clean α-quartz SiO2(0001) with siloxane-bridge termination, etch step (*O)3SiF + H2O(g) → (*O)2SiF(OH) + *OH (H2O breaking the Si-O back bond; once the site has reacted with 1 HF), cell area 1.44 nm²
functional: r2SCAN+rVV10
remark: not checked against measurements
adsorption energy ΔE_ads of the unreacted species (more negative = more strongly bound): -0.32 eV
ΔE_rxn from isolated reactants to product: 0.05 eV
reaction energy at the most favourable site found (product relative to separated reactants): -0.03 eV